First-principles data

formula, space group, system, functional, remark, result
Mn2 O6 Th1, P-31m, -, r2SCAN+U, -, density 6.83 g/cm3; ΔE vs. competing phases -23 meV/atom
B2 H8 Hg3 Te2, I2_12_12_1, non-spin-polarized, r2SCAN+rVV10, -, average volume per atom 15.6 A^3/atom
Ga1 Mn2 Po1, P4/nmm, -, r²SCAN, -, average volume per atom 22.0 A^3/atom
Fe1 Nd1 Te3, Cmcm, -, r2SCAN+rVV10, -, E_form -0.85 eV per atom
AgZnAlO3, P3, -, r²SCAN, -, density 6.12 g/cm3; ΔE vs. competing phases 36 meV/atom; energy of cohesion 4.71 eV per atom; density of states at the Fermi level 0.05 per eV per atom
Nd2 O6 Ti1 V1, P2/c, -, r²SCAN, -, incompressibility 177 GPa
Mn4 Mo1 Ti1, F-43m, -, r²SCAN, -, site magnetic moment (max.) 2.90 μB; saturation magnetization 0.00 T; magnitude of the spin polarization at the Fermi level 0.00 %
Al1 Na2 Ni1 O4, Imma, -, r²SCAN, -, average volume per atom 9.4 A^3/atom
Co1 Pd1 Sr1, C2/m, -, r²SCAN, -, average volume per atom 21.6 A^3/atom
Co3 N5 W1, Cm, -, r²SCAN, -, average volume per atom 10.6 A^3/atom
Ba2LaAg2, P21/m, -, r²SCAN, -, density 5.71 g/cm3; ΔE vs. competing phases 5 meV/atom; energy of cohesion 2.96 eV per atom; density of states at the Fermi level 0.74 per eV per atom
Ca5 P3(102) surface, Pnma, -, r2SCAN+rVV10, perhaps lowered by a distortion, specific surface energy 0.87 J/m²